Computed values

At the hybrid DFT (HSE06) level, Hg₅ZnSTe₅ (P3m1) shows a computed energy band gap of 0.0 eV.
At the WC level, the Cu-In-Bi compound Cu₃In₂Bi (Amm2) shows an average DOS within approximately ±0.2 eV of the Fermi level of 0.352 states/eV per atom.